Calculations on ordered Sn$_{0.25}$Si$_{0.75}$ (space group P3m1) with DFT-PBEsol yield a ρ of 3.622 g/cm³, a ⟨d$_{NN}$⟩ of 2.417 Å, a length of lattice vector a of 4.014 Å, a unit-cell edge length c of 6.670 Å and a Sn-site bond length averaged over the 4 nearest neighbours of 2.542 Å.

Calculations on TaCo$_2$Al (space group P4/mmm) with DFT-PBEsol yield a ρ of 10.85 g/cm³, a ⟨d$_{NN}$⟩ of 2.499 Å, a length of lattice vector a of 2.774 Å, a unit-cell edge length c of 6.481 Å and a Co-site bond length averaged over the 14 nearest neighbours of 2.711 Å.